Task: estimate the scalar-relativistic MP2 result for the isolated neutral Br–Sn diatomic system (classical trajectories on the repulsive branch of the lowest potential curve found, at the stated c.m. energy) (remark: not checked against measurements).
Answer: diffusion cross-section Q⁽¹⁾ at E = 100 eV 4.97 Å², diffusion cross-section Q⁽¹⁾ at E = 300 eV 3.13 Å², diffusion cross-section Q⁽¹⁾ at E = 1000 eV 1.76 Å² and diffusion cross-section Q⁽¹⁾ at E = 3000 eV 0.913 Å²

Q: What does ωB97X-D3(BJ) give for gaseous CClBr3 (name: tribromochloromethane)?
A: The zero-point energy correction is 0.224 eV, the lowest harmonic frequency is 146 cm-1 and the largest harmonic wavenumber is 810 cm-1.